r2SCAN0 run on AlIn2P3 (P3m1, #156), substitutional Mg impurity at the In site (Mg_In) (site 3 of 4), 1-in-16 replacement (remark: doubtful) finished: net spin moment of the cell = 0.000 μB, largest spin moment on one atom = 0.000 μB
DFT-PBEsol run on Fe4CoGe2 (R-3m), neutral Ge vacancy, 28-atom cell (remark: doubtful) finished: net spin moment of the cell = 33.98 μB